Computed values

| Crystal | Space group | System | Functional | Remark | Result |
|---|---|---|---|---|---|
| TaPd | P4/nmm | - | LAK | - | density of electronic states g(E) within roughly 0.2 eV on either side of the Fermi level 0.466 states/eV per atom; average Fermi velocity 5.362 10⁵ m/s |
| LuRhPtAu | No. 47 | same cell size and shape as ScRhPtAu | PET-MAD-S 1.6 (machine-learned potential) | - | lowest optical-branch frequency at the BZ center (negative for an imaginary mode) 118.2 cm-1 |
| CaYS2 | P4/mmm | - | LDA | - | elastic Debye temperature θ$_D$ 459.2 K |
| As2Se3 | P-3m1 | +2.4% biaxial strain in the (0001) plane | SevenNet-l3i5+D3(BJ) (machine-learned potential) | - | lowest optical-branch frequency at the BZ center (negative for an imaginary mode) -28.16 cm-1 |
| LiAgIn$_2$Se$_3$Te | No. 1 | - | LDA | doubtful: it includes the strain energy of another functional's geometry | E$_f$ -0.53 eV/atom |
| InAlS$_3$ | No. 161 | - | PBEsol | - | electron effective mass 0.14 m_e |
| TiMo2NbC4 | Pmm2 | - | HSE06 | - | density of electronic states g(E) within roughly 0.2 eV on either side of the Fermi level 0.328 states/eV per atom |
| AtI3 | Cmc21 | - | r2SCAN+D3(BJ) | - | volume 45.0 Å³ per atom |